{"compound": "SiN:H (amorphous, H content 20 at.%, model Si44N62H26)", "system": "reaction Si-H + CH3OH → Si-OCH3 + H2 of one molecule with one Si-H bond, at one 1.47 Å bond picked as typical, with the attacked Si bonded to H at 1.47, N at 1.70, N at 1.73 and N at 1.78 Å, and the leaving H to 1 Si, with the molecule beside it, before it reacts", "method": "r2SCAN+rVV10", "remark": "the glass is a bond-switching model", "Si(attacked)–H(leaving) distance [Å]": 1.47, "distance of the molecule's oxygen atom from the attacked silicon atom [Å]": 3.83, "d(O_molecule–H_transferred) [Å]": 0.98, "H–H distance between the leaving and transferred atoms [Å]": 2.89}
{"compound": "amorphous SiCN:H with a hydrogen content of 39 at.% (simulation cell Si36N22C28H54)", "system": "reaction Si-H + HCl → Si-Cl + H2 of one molecule with one Si-H bond, at one 1.5 Å bond picked for a low transition state, with the attacked Si bonded to 1 H, 2 N and 1 C, and the leaving H to 1 Si, with the molecule beside it, before it reacts", "method": "r2SCAN+rVV10", "remark": "the glass is a bond-switching model", "Si(attacked)–H(leaving) distance [Å]": 1.53, "distance of the molecule's chlorine atom from the attacked silicon atom [Å]": 3.54, "d(Cl_molecule–H_transferred) [Å]": 1.37, "H–H distance between the leaving and transferred atoms [Å]": 1.19}